1. ordered Sn0.5Ge0.5Se2 (C2, No. 5), ε = -3% along [100], all other strain components zero: PET-OMat-S (machine-learned potential) (remark: without LO-TO splitting) highest phonon wavenumber at q = 0 (without LO–TO splitting) 272 cm^-1
2. Hg3SSe2 (P3m1), -2.4% uniaxial strain along [11-20]: PET-MAD-S 1.6 (machine-learned potential) (remark: without LO-TO splitting) highest phonon wavenumber at q = 0 (without LO–TO splitting) 263 cm^-1
3. PbLaAuSeTe2 (Cmcm), on the lattice of PbLaAgSeTe2: HSE06 hybrid DFT (remark: without LO-TO splitting) highest phonon wavenumber at q = 0 (without LO–TO splitting) 149 cm^-1
4. Cu2VS4 (P-42m, No. 111): rVV10 (remark: without LO-TO splitting) highest phonon wavenumber at q = 0 (without LO–TO splitting) 446 cm^-1
5. CuAgZnSiSTe3 (P1, No. 1), +0.8% equibiaxial strain in (001): HSE06 hybrid DFT (remark: without LO-TO splitting) highest phonon wavenumber at q = 0 (without LO–TO splitting) 442 cm^-1
6. In2GaNAs2 (P3m1): SevenNet-l3i5 (machine-learned potential) (remark: without LO-TO splitting) highest phonon wavenumber at q = 0 (without LO–TO splitting) 452 cm^-1
7. Ga5P3As2 (Imm2): DFT (PBEsol) (remark: without LO-TO splitting) highest phonon wavenumber at q = 0 (without LO–TO splitting) 376 cm^-1
8. HfZrTiN3 (P63mc): DFT (PBEsol) (remark: without LO-TO splitting) highest phonon wavenumber at q = 0 (without LO–TO splitting) 672 cm^-1
9. Au3N (Pm-3m): DFT-LDA (remark: without LO-TO splitting) highest phonon wavenumber at q = 0 (without LO–TO splitting) 480 cm^-1
10. TiCr5Ga2 (P-4m2, No. 115): DFT (PBEsol) (remark: without LO-TO splitting) highest phonon wavenumber at q = 0 (without LO–TO splitting) 322 cm^-1
11. ZrCo2BSi (I4mm, No. 107): HSE06 hybrid DFT (remark: without LO-TO splitting) highest phonon wavenumber at q = 0 (without LO–TO splitting) 532 cm^-1
12. δ-AuSn (P63/mmc, No. 194), +2.4% biaxial strain parallel to (0001), zero out-of-plane strain: HSE06 hybrid DFT (remark: without LO-TO splitting) highest phonon wavenumber at q = 0 (without LO–TO splitting) 148 cm^-1